DFT results

| Crystal | Symmetry | System | Theory | Remark | Result |
|---|---|---|---|---|---|
| wurtzite Al$_{0.75}$Sc$_{0.25}$N alloyed with Zn and Zr at 2.08% and 2.08% of the cation sites, respectively | - | no applied stress, one SQS realization with cell contents Al$_{34}$Sc$_{12}$ZrZnN$_{48}$, uniformly poled (one domain) | DFT-LDA | not checked against measurements | C11 319 GPa; C12 154 GPa; C13 137 GPa; C33 227 GPa; C44 99 GPa |
| borophosphosilicate glass with three B and two P to 14 Si (modelled as Si28B6P4O75) | - | reaction B-O + NH3 → B-NH2 + H-O of one molecule with one B-O bond, at one 1.38 Å bond picked for a low transition state, with the attacked B bonded to 3 O, and the leaving O to 1 B and 1 P at an angle of 140° to the bond | r2SCAN+rVV10 | not checked against measurements; the glass is a bond-switching model | energy of the unreacted molecule adjacent to the bond vs. the isolated molecule and guest-free glass -0.95 eV |
| Al on In's site with added H near the interface of amorphous Al2O3 on amorphous In3GaZn2O8 | - | 2.3 Å into the amorphous In3GaZn2O8 from interface 1 | HSE06 hybrid DFT | one site in one model; not checked against measurements | E$_{b}$(H) referenced to H interstitial 5.3 Å inside a-In$_{3}$GaZn$_{2}$O$_{8}$, bound > 0, E$_{F}$ = E$_{V}$ of a-In$_{3}$GaZn$_{2}$O$_{8}$ -1.84 eV; binding energy relative to interstitial H 5.3 Å into amorphous In$_{3}$GaZn$_{2}$O$_{8}$, bound positive, midgap Fermi level of amorphous In$_{3}$GaZn$_{2}$O$_{8}$ 0.21 eV; hydrogen binding energy with respect to interstitial H 5.3 Å into amorphous In$_{3}$GaZn$_{2}$O$_{8}$ (positive = bound), Fermi level at the conduction-band minimum of amorphous In$_{3}$GaZn$_{2}$O$_{8}$ 0.21 eV |
| GaF$_{3}$ in amorphous form | - | top Ga atom (originally bonded to 5 F) carrying 1 hfac (the surface has 1 F fewer), in-plane supercell area: 1.39 nm2 | r2SCAN+rVV10 | one site of one small amorphous model | Ga Bader charge 2.17 e; total ligand charge from Bader analysis -0.63 e; displacement of the Ga atom away from the surface 0.15 Å; smallest bond length linking the gallium atom to the surface 1.87 Å; number of bonds anchoring the gallium atom to the surface that remain 4 |
| gaseous Mn(OH) | - | name: hydroxomanganese | PBE0-D3(BJ)//ωB97X-D3(BJ) | not checked against measurements | ionisation energy (vertical) 7.62 eV; adiabatic ionization potential 7.48 eV; electron affinity (vertical) 0.73 eV; adiabatic electron affinity EA_ad 0.82 eV; vertical detachment energy of the anion 0.88 eV |
| bare Mo(110) | - | C atom (in C2H6Al; bonded to 3 H and Al, and to Mo of the surface) of reacted AlMe2Cl (split into C2H6Al (on Mo) and Cl (on Mo)), coverage 0.89 per nm² | PBEsol ΔSCF on r2SCAN+rVV10 geometries | not checked against measurements; other products may be lower | ΔBE(C 1s) vs. C bonded to 3 H and Al in AlMe2Cl(g) (adsorbate-free surface work function added) -1.77 eV |
| [MoOF$_{4}$(H$_{2}$O)]⁻(aq) | - | spin-1/2, in a distorted octahedral environment | ωB97M-V/SMD//B3LYP-D4 with no outer waters | - | E(HOMO) -8.542 eV; lowest unoccupied MO energy (orbital may be spatially diffuse) 0.509 eV; solvation energy ΔE$_{solv}$ in implicit solvent -265.9 kJ mol⁻¹; dipole moment about the center of mass 5.07 D |
| 3C-SiC | F-43m | Mn on Si's site, charge +1, 2 unpaired electrons, no free-carrier scattering | PBEsol (partly with r2SCAN force constants) + T-matrix and Boltzmann transport | the same calculation in r2SCAN missed its lab check on dopants that give free carriers; the defect's scattering is probably a little low; leaves out scattering by the defect's spin or reorientation; may not be converged in the phonon mesh; from a small supercell, whose images affect the defect strongly | threshold defect concentration (10% decrease in lattice thermal conductivity κ$_{lat}$, 300 K) 6.6e+18 per cm³; threshold defect concentration (50% decrease in lattice thermal conductivity κ$_{lat}$, 300 K) 1.3e+20 per cm³ |
| clean (0001) surface of ruthenium | - | reaction [C3H7O]* + HfCp(NMe2)3 → NMe2* + [C3H7O]Hf(C5H5)(NMe2)2 (HfCp(NMe2)3 = (cyclopentadienyl)tris(dimethylamido)hafnium) at a full inhibitor layer of isopropanol (bound by iPrOH → C3H7O* + ½ H2; 3.8 per nm²), 1.57 nm² periodic slab model | rev-vdW-DF2//r2SCAN+rVV10 | not checked against measurements; the separated products may be too high | net reaction energy with reactants and products at infinite separation -0.13 eV |
| one F atom replacing one O atom in a-InGaZnO$_{4}$ | - | charge +1, as a fluoride ion, with F bonded to Ga at 2.05 Å, Zn at 2.16 Å, In at 2.33 Å | r2SCAN meta-GGA | a learned potential made the glass | highest harmonic frequency from a partial Hessian of the defect atoms only 334 cm-1; atoms-in-molecules (AIM) charge on that fluorine atom -0.81 e |
| CCH$_{2}$CH$_{2}$CCCHCHC(ads) → CCH$_{2}$CH$_{2}$C(ads) + CCHCHC(ads) on O-covered Ir(111), initial O coverage 5.8 atoms nm⁻² | - | periodic surface cell of 1.03 square nanometres | optB88-vdW//rev-vdW-DF2 | the same calculation in rev-vdW-DF2 missed its lab check on clean surfaces' barriers; the barrier may be too high, as the path starts above the reactants' lowest state; the layer rearranges into a higher form than its reference, and a lower one may exist | E$_{a}$,rev (from separately adsorbed products) 1.53 eV; transition-state energy relative to that on the clean surface, both referenced to the gas phase 1.65 eV |
| [010]-axis (101) symmetric tilt GB in rutile-structured SnO$_{2}$ | - | - | r2SCAN meta-GGA | not checked against measurements | work of separation 3.35 J/m² |
| clean (110) surface of tungsten | - | reaction HfCl4 → HfCl3* + Cl* at a full inhibitor layer of benzaldehyde (bound by benzaldehyde → C7H5O* + ½ H2; 2.0 per nm²), 1.48 nm² periodic slab model | rev-vdW-DF2//r2SCAN+rVV10 | not checked against measurements; the inhibitors move aside, over an unknown barrier | reaction energy from the separated reactants to the adsorbed products -1.31 eV |
| aqueous cleavage of the Si-N bond of SiH2(NH2)-NHSiH3 (a cluster model of hydrogen-rich nitride or polysilazane) by F⁻ | - | 3 extra explicit H2O, [etchant] = 1 M, associative pathway | DLPNO-CCSD(T)/CBS//B3LYP-D4 plus ωB97M-V/SMD solvation | this method missed its lab check; the change with temperature is unreliable; ωB97M-V's Si-N barriers are far below those from measured etch rates | log10 of the Eyring rate constant per bond (s⁻¹) at 80 °C and 1 M etchant -0.1 |
| tetragonal (P42/nmc) ZrO2 with Al on 6.25% of the cation sites and compensating vacancies on 1.56% of the O sites, with the dopants filling adjacent cation planes in turn, normal to the polar phase's b axis | - | stress-free, Zr30Al2O63 cell | HSE06 hybrid DFT | not checked against measurements | shortest lattice parameter of the pseudocubic cell 5.064 Å; length of the middle pseudocubic axis 5.069 Å; long-axis lattice parameter of the pseudocubic cell 5.131 Å |
| gas-phase dissociative ionization e⁻ + SnF4(NMe3) → SnF3(NMe3) + F⁺ + 2 e⁻ | - | - | r2SCAN-D4//ωB97X-D3(BJ) | not checked against measurements | minimum energy thermochemically required for the reaction at 0 K 22.30 eV |